Calculated properties

Within r2SCAN+rVV10, a freestanding sheet of trigonal Ti2ZrTe6 (No. 162) (1 layer) (remark: doubtful: two programs disagree under rev-vdW-DF2) is found to have an energy of cleavage of 0.34 J/m².
Within r2SCAN+D3(BJ), a sheet of HfZrSe2Te2 (Pm) (2 layers) is found to have an energy of cleavage of 0.36 J/m².
Within r2SCAN+D3(BJ), a freestanding sheet of monoclinic Ta2Te3 (No. 11) (2 layers) is found to have an energy of cleavage of 0.49 J/m².
Within r2SCAN+D3(BJ), a freestanding sheet of tetragonal Ti3Te2 (No. 139) (2 layers) is found to have an energy of cleavage of 0.65 J/m².
A freestanding sheet of monoclinic TaZr2S6 (No. 12) (2 layers) was studied in r2SCAN+D3(BJ), where its energy of cleavage equals 0.40 J/m².
A sheet of GeGaSbSe (P3m1) (2 layers) was studied in optB86b-vdW, where its energy of cleavage equals 0.36 J/m².
A sheet of ReSTe (P-1) (1 layer) was studied in r2SCAN+D3(BJ), where its energy of cleavage equals 0.42 J/m².
Within r2SCAN+D3(BJ), a freestanding sheet of monoclinic Bi2SSeI2 (No. 6) (2 layers) is found to have an energy of cleavage of 0.21 J/m².